ordered Ge0.5Si2.5N4 (Pm), In at the Si position (site 4 of 5), on 1 of 10 sublattice sites by PBE+D3 (remark: doubtful: the moment doesn't fit the electron count, so bands are partly filled on this k-mesh) → calculated largest energy gap near the Fermi level 3.545 eV, calculated gap between the highest occupied and lowest unoccupied levels 0.000 eV
yttrium niobate (YNbO4) (P2/c), neutral missing O atom (4-fold site), 24-atom host supercell by PBEsol → maximum host-atom displacement 0.098 Å
ordered GaTe0.25Se0.75 (Cm), two-dimensional structure, 1 layer thick by r2SCAN+D3(BJ) (remark: doubtful) → E_vac − E_CBM 3.8 eV
ordered PdGe0.5Si0.5 (Pmn21), (100) facet, film 5.2 angstroms in thickness by PBEsol (remark: doubtful: it includes the strain energy of another functional's geometry) → surface energy σ 1.4 J m-2
Mo2N (P63/mmc) by AM05 → DOS near EF (about ±0.4 eV) 0.713 states/eV per atom
YPbPSe (P4/mmm) by PBE → DOS near EF (about ±0.4 eV) 0.068 states/eV per atom
Mn-Fe compound MnFe5 (P2/m), (100) facet, film 9.6 angstroms in thickness by LDA (remark: doubtful) → magnetic moment 1.7 μ_B/atom
hafnium zirconium niobium nitride HfZrNbN3 (P3m1) by PBE → DOS near EF (about ±0.2 eV) 0.367 states/eV per atom
lithium bismuth sulfide Li3BiS3 (R3c), Pb at the Bi position, Pb doping level: 25% by PBEsol → a-axis lattice constant 10.78 Å, unit cell dimension c 7.968 Å, average distance from the dopant site to its 3 nearest neighbors 2.626 Å, atomic volume change ΔΩ/Ω0 0.063 %
SnGe2SSe2 (P3m1), (11-20) facet, film 5.9 angstroms in thickness by r2SCAN+rVV10 → E_vac − E_CBM 4.1 eV
TiPtSi (F-43m), (110) surface, 10.4 Å film by PBE → E_vac − E_VBM 4.2 eV
YFe2Si2 (I4/mmm), (100) surface, 9.8 Å film by PBEsol (remark: doubtful) → workfunction 4.4 eV
2H-tin disulfide by SevenNet-0+D3(BJ) (machine-learned potential) → E_f -0.5 eV atom⁻¹; vs experimental value: formation enthalpy = -153.6 kJ/mol (298 K)
B33 ZrNi (Cmcm), (001) facet, film 8.1 angstroms in thickness by PW91 → workfunction 3.4 eV
WTe2, Ta substituting for W in a sheet, 25% Ta by optB86b-vdW → calculated largest energy gap near the Fermi level 0.537 eV, calculated gap between the highest occupied and lowest unoccupied levels 0.000 eV
titanium orthosilicate (TiSiO4) (Cmmm), (010) facet, film 12.6 angstroms in thickness by r2SCAN → surface energy σ 1.2 J m-2
PbB2GeO6 (R-3), Si at the B position, on 1 of 8 sublattice sites by PET-OMat-S (machine-learned potential) → substitution energy E_sub 0.6 eV
ordered PtS0.5Se1.5 (Cm) by PBEsol → a-axis lattice constant 11.59 Å, b-axis lattice constant 3.713 Å, unit cell dimension c 6.431 Å, calculated density 9.497 g/cm3, mean nearest-neighbour distance 2.458 Å, angle between the a and c axes of the conventional cell 123.6 °
lanthanum gadolinium oxide LaGd3O6 (Pm), N at the O position (site 1 of 6), on 1 of 18 sublattice sites by PBE → total spin magnetic moment of the cell 64 μ_B, largest atomic spin magnetic moment 6.790 μ_B
titanium cobalt germanide TiCoGe (P31m) by PBE → a-axis lattice constant 6.179 Å, unit cell dimension c 3.750 Å, calculated density 7.208 g/cm3, mean nearest-neighbour distance 2.469 Å, average bond length from Ge to its 9 closest atoms 2.526 Å
HfSnSe2Te2 (Pm), two-dimensional structure, 2-layer-thick film by rev-vdW-DF2 (remark: doubtful) → workfunction 5.5 eV
SiSSe, two-dimensional structure by r2SCAN (remark: doubtful) → E_vac − E_VBM 6.3 eV
ordered Sn0.1Si0.9 (Cm), neutral missing Si atom (site 6 of 9), 30-atom host supercell by r2SCAN → average outward movement of the atoms coordinating the defect site -0.176 Å, maximum host-atom displacement 0.415 Å
HfVGe, (001) film, about 7 Å thick (on the ordered crystal's own axes), with Ga for the outermost Ge by PBE → DOS near EF (about ±0.2 eV) 0.678 states/eV per atom